Calculations on Mg2H4MoWO10 (space group P1) with DFT-PBE yield a ΔEf of -1.95 eV/atom.

With rSCAN, we obtain for SnGeSi2O8 (space group P1, #1) a GeSiO4–SnSiO4 mixing energy (C2 endmembers as reference) of -5.452 meV atom⁻¹.

Calculations on the (0001) surface of ilmenite-type MgGeO3 (space group R-3) (18.3 Å film) with PBE+rVV10L (remark: doubtful: it includes the strain energy of another functional's geometry) yield an E_surf of 1.19 J/m².

Calculations on a (10-10) slab of AuCu3Sn4 (space group P-3m1, #164) (3.6 Å thick film) with DFT-PBEsol yield a density of states N(E) averaged over approximately EF ± 0.2 eV of 0.441 states/eV per atom.

With RPBE, we obtain for a (11-20) slab of CdZnS2 (space group P3m1, #156) (7.9 Å thick film) a calculated min. direct gap of 2.340 eV.

Calculations on LiBSTe (space group Pmm2) with r2SCAN+rVV10 yield a density of states N(E) averaged over approximately EF ± 0.4 eV of 0.169 states/eV per atom.

Calculations on P replacing Ge (P_Ge) in Si2CGe (space group P3m1, #156) (1 of 9 replaced) with DFT-PBEsol yield a ΔE_sub of -0.80 eV.

Calculations on a (110) slab of YScInN3 (space group I4mm, #107) (7.0 Å thick film) with DFT-PBE yield an ionisation energy of 3.70 eV.

Calculations on a (101) slab of NiO (nickel(II) oxide) (space group P42/mmc, #131) (12.1 Å thick film) with DFT-PBEsol yield an E_vac − EF of 5.09 eV. When NiO (NaCl type, Fm-3m) is measured, the work function is 5.55 eV.

Calculations on a sheet of BiInSe3 (space group P21/m) (1 layer) with PBEsol+D3 yield an electron affinity (EA) of 5.14 eV.

Calculations on a neutral Si-on-Ni antisite defect (Si_Ni) (site 1 of 2) in δ-dinickel silicide (24-atom simulation cell, Ni-rich chemical potentials) with PET-OMat-S (machine-learned potential) yield a ΔEf of 3.16 eV.

With PBE+D3(BJ), we obtain for a sheet of InAl2GaSe6 (space group Cm) (2 layers) (remark: doubtful) an ionisation energy of 5.81 eV.

With DFT-PBE, we obtain for a two-dimensional crystal of CrCl3 (chromium(III) chloride) an electron affinity (EA) of 4.65 eV.

With WC, we obtain for the (100) surface of ZrCuSi2 (space group P4/nmm) (3.7 Å film) (remark: doubtful: it includes the strain energy of another functional's geometry) an E_surf of 2.05 J/m².

Calculations on a neutral Ag-on-Cr antisite defect (Ag_Cr) (site 2 of 2) in AgInCr2O8 (space group I-4, #82) (periodic cell with 24 atoms) with PBE+U (remark: doubtful) yield a total magnetic moment per cell of 1.036 Bohr magnetons and a maximum local spin moment of 0.204 Bohr magnetons.

With RPBE, we obtain for Ta3Nb4VN8 (space group Cm) a density of states N(E) averaged over approximately EF ± 0.4 eV of 0.122 states/eV per atom.

Calculations on a neutral Zr-site vacancy (V_Zr) in ZrN (zirconium nitride) (space group P63/mmc, #194) (36-atom simulation cell, N-rich chemical potentials) with DFT-PBEsol yield a ΔEf of 0.83 eV.

With DFT-PBE, we obtain for a (10-10) slab of Ta2NbC3 (space group P-3m1, #164) (8.2 Å thick film) an E_vac − EF of 4.23 eV.

With DFT-PBE, we obtain for the (001) surface of β-TaNO (space group P21/c) (5.1 Å film) an electron affinity (EA) of 4.87 eV.

Calculations on a (001) slab of CuTaS3 (space group Pnma, #62) (17.5 Å thick film) with DFT-PBEsol yield an electron affinity (EA) of 5.22 eV.

With DFT-PBE, we obtain for a (100) slab of Au2Cu5 (space group C2/m, #12) (13.1 Å thick film) (remark: doubtful: it includes the strain energy of another functional's geometry) an E_surf of 1.42 J/m².

With mBJ, we obtain for a neutral C-site vacancy (V_C) in zinc blende germanium carbide (periodic cell with 32 atoms) a maximum local spin moment of 0.202 Bohr magnetons.

With DFT (LDA), we obtain for a (001) slab of α-cristobalite silica (10.3 Å thick film) a mean nearest-neighbour (NN) spacing of 1.590 Å, a slab thickness between the outermost nuclei of 9.163 Å and a shortest nearest-neighbor distance of 1.519 Å.

With DFT-PBEsol, we obtain for the (010) surface of MgZn2O3 (space group Imm2) (19.4 Å film) a mean nearest-neighbour (NN) spacing of 1.947 Å, a slab thickness between the outermost nuclei of 17.69 Å and a shortest nearest-neighbor distance of 1.853 Å.